First-principles data

Crystal & Symmetry & System & Theory & Remark & Result \\
\hline
alpha-aluminum(III) oxide & - & Ge incorporated on the Al sublattice, charge 0, spin 1/2, about C3 symmetry, nucleus: Ge with 6 O at 1.97 to 2.12 Å, part of the defect and with the most spin & r2SCAN on HSE06 geometries & this charge is never the stable one; the isotropic part lacks core polarization & a$_{iso}$(⁷³Ge) -1591 MHz; anisotropic ⁷³Ge hyperfine coupling constant b (A∥ = a + 2b) -0.62 MHz \\
bare Si(100), with buckled dimers (p(2×2)) & - & surface Si atom (bonded to 3 Si, and to B of the adsorbate; 0.3 Å below the adsorbate-free surface's top heavy atom) beside reacted BF3 (split into BF2 (on Si) and F (on Si)), coverage 0.85 per nm² & r2SCAN ΔSCF on r2SCAN+rVV10 geometries & its lab check passed, but had no case like this; other products may be lower & Si 2p3/2 binding energy (referenced to the vacuum level of the adsorbate-free surface, calibrated to one measured line) 104.14 eV; Si 2p3/2 core-level shift with respect to the substrate line -0.10 eV; initial-state part of BE(Si 2p3/2) − BE(substrate Si 2p3/2) -0.33 eV; final-state relaxation term in BE(Si 2p3/2) − BE(substrate Si 2p3/2) 0.23 eV \\
clean Cu(111) surface & - & C atom (in C6H15InN; bonded to 2 H, N and C) of reacted (3-dimethylaminopropyl)dimethylindium (split into C6H15InN (on Cu) and CH3 (on Cu)), 1.14 nm⁻² coverage & r2SCAN ΔSCF on r2SCAN+rVV10 geometries & not checked against measurements; other products may be lower & core-level C 1s binding-energy shift (relative to C bonded to 2 H, N and C in gaseous InMe2(dmp), after adding the adsorbate-free surface's work function) -0.84 eV; initial-state part of the C 1s shift (relative to C bonded to 2 H, N and C in gaseous InMe2(dmp), after adding the adsorbate-free surface's work function) 1.07 eV; final-state (screening) part of the C 1s shift (relative to C bonded to 2 H, N and C in gaseous InMe2(dmp), after adding the adsorbate-free surface's work function) -1.91 eV \\
surface scission of the Hf–N(CH$_{3}$)$_{2}$ bond, Hf(N(CH$_{3}$)$_{2}$)* → Hf* + N(CH$_{3}$)$_{2}$*, on HfN(100) with mixed Hf/N termination & - & - & harmonic transition-state theory on optB88-vdW//rev-vdW-DF2 & the same calculation in rev-vdW-DF2 missed its lab check on barriers; the program warned about an electronic state & log10 of the forward rate constant in s⁻¹ at 200 °C 0.2; log10 of the forward rate constant in s⁻¹ at 300 °C 2.4; log10 of the forward rate constant in s⁻¹ at 400 °C 3.9; log₁₀(k_−1/s⁻¹), reverse step, per site with θ = 1 for each reacting adsorbate, T = 300 °C 8.3 \\
rhombohedral LaAlO3 & R-3c & Cu on Al's site, in its lowest form at each charge & r2SCAN meta-GGA & rough, as the host's stress is far from linear; not checked against measurements & pressure coefficient of the energy separation from the VBM up to the (-1/-2) level 36 meV/GPa; linear pressure coefficient of E$_{CBM}$ − ε(-1/-2) -42 meV/GPa \\
anatase (TiO$_{2}$)_8 containing 2 substitutional Ce at Ti positions & - & disorder modeled by one quasirandom supercell at zero stress & r2SCAN+rVV10 & this method missed its lab check; the rutile cell is partly reconstructed; the anatase cell is partly reconstructed; these methods wrongly put other TiO2 phases below rutile & E − E$_{rutile}$ -110.3 meV per formula unit \\
the gas-phase dissociative ionization e⁻ + HfBr(NMe2) → HfBr + NMe2⁺ + 2 e⁻ & - & - & r2SCAN-D4//ωB97X-D3(BJ) & not checked against measurements; the spin-orbit correction may lower a closed shell slightly too much; a ground state's spin is unsure; the ion is taken intact, though it has a lower isomer & thermochemical threshold E$_{th}$(0 K) 12.71 eV \\
bare Ru(0001) & - & reaction HfCl4 → HfCl3* + Cl* at a full inhibitor layer of 2,2,6,6-tetramethyl-3,5-heptanedione (enol) (bound by Hthd → C11H19O2* + ½ H2; 1.9 per nm²), less one molecule per cell,, 1.57 nm² cell & optB88-vdW//r2SCAN+rVV10 & not checked against measurements & saddle-point energy relative to the isolated reactants -2.50 eV; activation energy from the adsorbed state 0.11 eV; change in transition-state energy on inhibition, inhibited minus uninhibited, most favourable site on each surface -0.26 eV; reaction energy with the products still adsorbed, referenced to the separated reactants -2.61 eV \\
hydroxylated m-HfO$_{2}$($\bar{1}$11) with terminal and bridging OH coverages of 2.3 and 2.3 nm⁻² & - & Si atom (bonded to 4 Cl, and to O of the surface) of intact adsorbed SiCl4, 0.76 nm⁻² coverage & PBEsol ΔSCF on r2SCAN+rVV10 geometries & not checked against measurements; at best metastable, as a reacted form is lower & E$_{B}$(Si 2p3/2) − E$_{B}$(Si 2p3/2 of Si bonded to 4 Cl in gas-phase SiCl$_{4}$) -1.40 eV \\
SiH$_{2}$CH$_{2}$CHCH$_{2}$* → CH$_{2}$CHCH$_{2}$* + SiH$_{2}$* over the Si-terminated (011) facet of IrSi (b < a < c) & - & - & r2SCAN+rVV10//rev-vdW-DF2 & not checked against measurements & ΔE$_{rxn}$ (species adsorbed separately) -0.09 eV \\
a-InGaZnO (In:Ga:Zn = 1:3:6) & - & O atom (neighbours Zn at 1.90 Å (which has 3 O), Zn at 1.96 Å (4 O), Zn at 1.97 Å (4 O), Zn at 2.00 Å (4 O); 2.68 Å from the defect) at an O vacancy (charge +2; the missing O was bonded to 1 In and 2 Zn; nearest metals In at 2.1 Å, Zn at 2.3 Å, Zn at 3.0 Å, Ga at 3.3 Å and Zn at 3.4 Å) & r2SCAN with half a core hole & such values missed their lab check; a learned potential made the glass & chemical shift of the O K absorption edge onset vs. the same atom with the defect absent -0.40 eV; O K-edge XAS spectral centroid relative to that of the same atom in the absence of the defect -0.23 eV \\
NH$_{2}$/NH-terminated β-Si$_{3}$N$_{4}$(0001) with 6.0 NH$_{2}$ nm⁻² and 6.0 NH nm⁻² & - & Al atom (bonded to C and 2 Cl, and to N of the surface) of intact adsorbed AlMeCl2, 0.67 nm⁻² coverage & r2SCAN ΔSCF on r2SCAN+rVV10 geometries & not checked against measurements & core-level Al 2p3/2 binding-energy shift (relative to Al bonded to C and 2 Cl in gaseous AlMeCl2) -3.53 eV; initial-state part of the Al 2p3/2 shift (relative to Al bonded to C and 2 Cl in gaseous AlMeCl2) -2.36 eV; final-state (screening) part of the Al 2p3/2 shift (relative to Al bonded to C and 2 Cl in gaseous AlMeCl2) -1.17 eV \\
a-InGaZnO (In:Ga:Zn = 1:1:4) & - & O atom (bonded to 1 In and 3 Zn; 3.97 Å from the defect) at an O vacancy holding one H (charge +1; as H on metal; the missing O was bonded to 1 Ga and 3 Zn; nearest metals Ga at 1.7 Å, Zn at 1.9 Å, Zn at 2.5 Å, Zn at 2.6 Å and Zn at 3.2 Å) & HSE06 on r2SCAN geometries & such values missed their lab check; a learned potential made the glass; includes a lasting rearrangement of the glass & electric quadrupole coupling constant C_Q of the O-17 nucleus 1.90 MHz \\
breaking of the Si-C bond in a cluster model of SiCN, Si(NH$_{2}$)$_{3}$-CH$_{2}$SiH$_{3}$, on reaction with HF$_{2}$⁻ in the aqueous phase & - & associative attack at 1 molar etchant, with 3 more water molecules included explicitly & B3LYP-D4/C-PCM & this method missed its lab check; probably overstates the barrier, as another protonated group would leave first & Gibbs energy change at 25 °C on going from the structure at the foot of the ωB97M-V barrier to the one at its top 144.7 kJ mol⁻¹ \\
rutile TiO$_{2}$ supercell (8 formula units) containing 1 interstitial H plus 1 Al substituting for Ti & - & most stable configuration found, (101)-oriented film pseudomorphic on MoO$_{2}$, P1 symmetry & DD-PBE0 on r2SCAN+rVV10 geometries & not checked against measurements; for one orientation of the dopants & calculated band gap E$_{g}$ 3.75 eV \\
A-type lanthanum sesquioxide & - & Mn incorporated on the La sublattice, ground-state configuration in each charge state & r2SCAN meta-GGA & the supercell may bias an open shell's anisotropy; not checked against measurements & P$_{min}$ (q = -1, E$_{F}$ at VBM), lowest principal value of the elastic dipole tensor P$_{ij}$ (P > 0 for expansion) -4.0 eV; intermediate principal double-force moment of the defect (elastic dipole, positive = expansive), charge -1, Fermi level at the top of the valence band -4.0 eV; largest elastic dipole eigenvalue at charge -1, Fermi energy at the valence-band maximum (positive if the lattice expands) -1.0 eV \\